formula; theory; remark; result
amorphous Sn-In-Ga-O (cation ratio Sn:In:Ga = 48:30:22); r2SCAN+rVV10; "a learned potential made the glass; this method failed its lab check; its conductivities tend to be low"; "kAF (T = 100 K) 0.443 W/m-K; kAF (T = 150 K) 0.587 W/m-K; kAF (T = 200 K) 0.686 W/m-K; kAF (T = 250 K) 0.755 W/m-K; kAF (T = 400 K) 0.862 W/m-K; kAF (T = 500 K) 0.895 W/m-K"
amorphous Cu–Zr–Si (70 at.% Cu, 18 at.% Zr and 12 at.% Si); r2SCAN; a learned potential made the glass; Kubo-Greenwood resistivity at 300 K 162 μΩ cm